Compound; Symmetry; Method; Remark; Highest zone-center phonon frequency [cm-1]
Sr3GeTe4; Pmn2_1; r2SCAN+rVV10; without LO-TO splitting; 156
ZrOs; Pm-3m; r²SCAN; without LO-TO splitting; 183
SrLaCuAlO5; Pbcm; r²SCAN; "has imaginary modes; without LO-TO splitting"; 920
CaCuBi; P6_3/mmc; r2SCAN+rVV10; "has imaginary modes; without LO-TO splitting"; 217
Cs2SnI6 double perovskite; -; r2SCAN+rVV10; without LO-TO splitting; 162
SrRhRuO6; P312; r²SCAN; without LO-TO splitting; 654
LaScO2S; P4mm; r²SCAN; without LO-TO splitting; 490
Mo2OF8; C2/m; r2SCAN+U+rVV10; "has imaginary modes; without LO-TO splitting"; 743
MgW4O12; P1; r2SCAN+U; without LO-TO splitting; 969
Sc3S4; C2/m; r²SCAN; without LO-TO splitting; 347
GaAl2P3; Cc; r²SCAN; without LO-TO splitting; 444
BaSn(OH)6; P21/c; r²SCAN; without LO-TO splitting; 3783
Rb3H3P2O8; C2/m; r²SCAN; "has imaginary modes; without LO-TO splitting"; 1504
PdPS; Pbcn; r2SCAN+rVV10; without LO-TO splitting; 483
Ca2InGaO5; Cmc2_1; r²SCAN; without LO-TO splitting; 699
Al4C2SeS; I-4; r²SCAN; without LO-TO splitting; 760